{"formula": "TiPtAs", "sg": "P-62m", "xc": "r2SCAN+rVV10", "heat of formation [eV/atom]": -0.8}
{"formula": "Rb2K4S3", "sg": "Amm2", "xc": "r2SCAN+rVV10", "heat of formation [eV/atom]": -1.3}
{"formula": "CuZr3S6", "sg": "Cm", "xc": "DFT-r2SCAN", "heat of formation [eV/atom]": -1.6}
{"formula": "K2CrOsO6", "sg": "Fm-3m", "xc": "DFT-r2SCAN", "heat of formation [eV/atom]": -1.7}
{"formula": "Mg3FeO4", "sg": "P-1", "xc": "r2SCAN+U", "heat of formation [eV/atom]": -2.6}
{"formula": "Ge5As2Te", "sg": "Imm2", "xc": "r2SCAN+rVV10", "heat of formation [eV/atom]": 0.0}
{"formula": "Ra2LaBiO6", "sg": "C2/m", "xc": "DFT-r2SCAN", "heat of formation [eV/atom]": -2.6}
{"formula": "Ba2CrOsO6", "sg": "P-3m1", "xc": "r2SCAN+U", "heat of formation [eV/atom]": -2.4}
{"formula": "Li2Mn2GaTe5", "sg": "C2/m", "xc": "DFT-r2SCAN", "heat of formation [eV/atom]": -0.6}
{"formula": "Ba2Sr2Os2O9", "sg": "P321", "xc": "DFT-r2SCAN", "heat of formation [eV/atom]": -2.3}
{"formula": "LaP", "sg": "Cmcm", "xc": "DFT-PBE", "heat of formation [eV/atom]": -1.4, "experimental value": "LaP (NaCl type, Fm-3m): formation enthalpy -72.2 kcal/mol"}
{"formula": "SrBiO3", "sg": "P21/c", "xc": "DFT-HSE06", "heat of formation [eV/atom]": -1.8}
{"formula": "CoBe4Si", "sg": "F-43m", "xc": "DFT-PBE", "heat of formation [eV/atom]": -0.2}
{"formula": "La2Y2N2S3", "sg": "C2/m", "case": "no spin", "xc": "DFT-PBE", "heat of formation [eV/atom]": -1.9}
{"formula": "Rb2HgTe", "sg": "Fm-3m", "xc": "r2SCAN+rVV10", "heat of formation [eV/atom]": -0.9}
{"formula": "Ba(OH)2·H2O", "sg": "Pmc21", "xc": "r2SCAN+rVV10", "heat of formation [eV/atom]": -1.7, "experimental value": "Ba(OH)2(H2O) (phase not stated): formation enthalpy -298.4 kcal/mol, or -1.617 eV/atom (298 K)"}